- splitting of adsorbed N(CH₃)₂ into adsorbed CH₃NCH₂ and one hydrogen adatom on the silicon-terminated (101̄1) plane of hexagonal MoSi₂: harmonic transition-state theory on r2SCAN+rVV10//rev-vdW-DF2 (remark: the same calculation in rev-vdW-DF2 missed its lab check on barriers) log10(k_1/s⁻¹), forward step, T = 200 °C 2.9, log10(k_1/s⁻¹), forward step, T = 300 °C 4.7, log10(k_1/s⁻¹), forward step, T = 400 °C 6.0, log10 of the reverse rate coefficient in s⁻¹ per surface site at 300 °C, for unit coverages of the reacting species 2.4